Calculated properties

4H-SiC (P6$_{3}$mc, No. 186), Li$_{C}$, 4H phase, Li displaced from the quasi-cubic C site into an interstitial-vacancy-like geometry, +3 charge state, 1×10²⁰ defects per cm³, without phonon-electron scattering, isotropic average
functional: PBEsol (partly with r2SCAN force constants) + T-matrix and Boltzmann transport
remark: the same calculation in r2SCAN missed its lab check on dopants that give free carriers; the defect's scattering is probably a little low; from a small supercell, whose images affect the defect strongly
κ$_{L}$ at 200 K: 251 W m-1 K-1
κ$_{L}$ at 400 K: 116 W m-1 K-1
κ$_{L}$ at 600 K: 81.3 W m-1 K-1